compound	system	functional	remark	result
bare W(110)	surface W atom (bonded to 10 W, and to O and C of the adsorbate; 0.1 Å above the adsorbate-free surface's top heavy atom; one of 5 alike) beside the adsorbed product of the step W(CO)5* → W(CO)4* + CO* (earlier: W(CO)6 dissociates at its bond to CO), coverage 0.88 per nm²	r2SCAN ΔSCF on r2SCAN+rVV10 geometries	its lab check passed, but had no case like this; the product may have lower forms	core-level W 4f7/2 binding energy (from the Fermi level, calibrated to one measured line) 31.56 eV; core-level W 4f7/2 binding-energy shift (relative to the substrate's own line) 0.17 eV; initial-state part of the W 4f7/2 shift (relative to the substrate's own line) 0.28 eV; final-state (screening) part of the W 4f7/2 shift (relative to the substrate's own line) -0.11 eV
clean NiAl(110)	W atom (bonded to 6 Cl, and to 2 Ni and 2 Al of the surface) of intact adsorbed WCl6, areal coverage of 1.08 per square nanometer	r2SCAN ΔSCF on r2SCAN+rVV10 geometries	its lab check passed, but had no case like this; partly dissociated, with a bond stretched by over 18%; may be in another magnetic state; its calibration, in a metal, may not carry over; at best metastable, as a reacted form is lower; less sure for a transition metal in a compound	core-level W 4f7/2 binding energy (from the Fermi level, calibrated to one measured line) 32.43 eV
hydroxyl-terminated bixbyite In2O3(111) with 3.4 bridging OH groups per square nanometer	W atom (in F5W; bonded to 5 F, and to O of the surface) of the adsorbed product of the step O-H* + WF6 → O-WF5* + HF, areal coverage of 0.56 per square nanometer	r2SCAN ΔSCF on r2SCAN+rVV10 geometries	its lab check passed, but had no case like this; its calibration, in a metal, may not carry over; the product may have lower forms; less sure, as electrons probably drifted into a level that the hole pulls down; functionals disagree widely; less sure for a transition metal in a compound	core-level W 4f7/2 binding energy (from the vacuum level of the adsorbate-free surface, calibrated to one measured line) 41.17 eV
a-HfO2 with OH coverage of 6.7 nm⁻²	W atom (in Cl5W; bonded to 5 Cl, and to O of the surface) of reacted WCl6 (split into Cl5W (on Hf and O) and Cl (on Hf)), areal coverage of 0.84 per square nanometer	HSE06 ΔSCF on r2SCAN+rVV10 geometries	its lab check passed, but had no case like this; one small patch, and a learned potential made the glass; its calibration, in a metal, may not carry over; other products may be lower; less sure, as electrons probably drifted into a level that the hole pulls down; functionals disagree widely; less sure for a transition metal in a compound	core-level W 4f7/2 binding energy (from the vacuum level of the adsorbate-free surface, calibrated to one measured line) 41.19 eV
monoclinic-phase HfO2(010) capacitor with W(110) electrodes and 5.6 excess O atoms per nm²	W atom (bonded to 2 O at 1.96 to 2.19 Å and 8 W at 2.71 to 3.31 Å; bonded to the added O; in the electrode's outer plane) at interstitial O (1.3 Å outside the electrode's outer plane) in a stack	r2SCAN ΔSCF	atoms' shifts narrowly missed their lab check; one small model of the interface	core-level W 4f7/2 binding energy (from the Fermi level, calibrated to one measured line) 31.72 eV; core-level W 4f binding-energy shift (relative to the mean line inside the electrode without the defect) 0.62 eV
orthorhombic Hf0.5Zr0.5O2 between W(001) electrodes with 6.0 more O per nm²	W atom (bonded to 2 O at 2.08 to 2.09 Å and 7 W at 2.66 to 3.47 Å; 2.8 Å from the defect's centre; in the electrode's outer plane that the polarization points towards) at F on O's site (2.4 Å into the orthorhombic Hf0.5Zr0.5O2 from the electrode's outer plane that the polarization points towards) in a stack	LAK ΔSCF on r2SCAN geometries	atoms' shifts narrowly missed their lab check; one small model of the interface; the stack has a lower, rebuilt form	core-level W 4f7/2 binding energy (from the Fermi level, calibrated to one measured line) 31.49 eV; core-level W 4f binding-energy shift (relative to the mean line inside the electrode without the defect) 0.46 eV
a-Al2O3 with W(110) top and bottom electrodes	mean line of the regular W atoms inside the electrode in a stack	r2SCAN ΔSCF	one small model of the interface; the stack has a lower, rebuilt form	core-level W 4f7/2 binding energy (from the Fermi level, calibrated to one measured line) 31.10 eV
pristine aluminum (111) substrate	W atom (in C4O4W; bonded to 4 C, and to 4 Al of the surface) of the adsorbed product of the step W(CO)5* → W(CO)4* + CO* (earlier: W(CO)6 dissociates at its bond to CO), areal coverage of 0.91 per square nanometer	r2SCAN ΔSCF on r2SCAN+rVV10 geometries	its lab check passed, but had no case like this; its calibration, in a metal, may not carry over; the product may have lower forms; less sure for a transition metal in a compound	core-level W 4f7/2 binding energy (from the Fermi level, calibrated to one measured line) 31.14 eV
bare β-Si3N4(10-10)	W atom (in F4W; bonded to 4 F, and to 2 N of the surface) of reacted WF6 (split into F4W (on N) and 2 × F (on Si)), coverage 0.76 per nm²	PBEsol ΔSCF on r2SCAN+rVV10 geometries	its lab check passed, but had no case like this; its calibration, in a metal, may not carry over; other products may be lower; less sure, as electrons probably drifted into a level that the hole pulls down; less sure for a transition metal in a compound	core-level W 4f7/2 binding energy (from the vacuum level of the adsorbate-free surface, calibrated to one measured line) 41.44 eV
clean surface of Al2O3 in the amorphous phase	W atom (in F5W; bonded to 5 F, and to 2 O of the surface) of reacted WF6 (split into F5W (on Al and O) and F (on Al)), areal coverage of 0.90 per square nanometer	r2SCAN ΔSCF on r2SCAN+rVV10 geometries	its lab check passed, but had no case like this; one small patch, and a learned potential made the glass; its calibration, in a metal, may not carry over; other products may be lower; less sure, as electrons probably drifted into a level that the hole pulls down; functionals disagree widely; less sure for a transition metal in a compound	core-level W 4f7/2 binding energy (from the vacuum level of the adsorbate-free surface, calibrated to one measured line) 43.27 eV
W(110)/a-SiO2/W(110) (+1.8 O/nm²)	W atom (bonded to 1 O at 2.16 Å, 1 Si at 2.61 Å and 8 W at 2.65 to 3.25 Å; 2.0 Å from the defect's centre; in the electrode's outer plane) at an O vacancy (1.7 Å into the amorphous SiO2 from the electrode's outer plane) in a stack	PBEsol ΔSCF on r2SCAN geometries	atoms' shifts narrowly missed their lab check; one small model of the interface; the stack has a lower, rebuilt form	core-level W 4f7/2 binding energy (from the Fermi level, calibrated to one measured line) 31.06 eV; core-level W 4f binding-energy shift (relative to the mean line inside the electrode without the defect) -0.10 eV; initial-state part of the W 4f shift (relative to the mean line inside the electrode without the defect) -0.05 eV; final-state (screening) part of the W 4f shift (relative to the mean line inside the electrode without the defect) -0.05 eV